Computed values

formula  case  method  remark  ETS relative to the separated reactants [eV]
amorphous HfO2 with 6.7 OH per 100 Å² of surface  reaction [CH3S]* + HfCl4 → Cl* + [CH3S]HfCl3 at a full inhibitor layer of methanethiol (bound by MeSH + OH* → CH3S* + H2O; 3.3 per nm²), 1.19 nm² cell  optB88-vdW//r2SCAN+rVV10  not checked against measurements; from a constrained structure, not a true saddle; one patch of a glass that a learned potential made; the constraint may raise the top; the products lie above the transition state  -0.48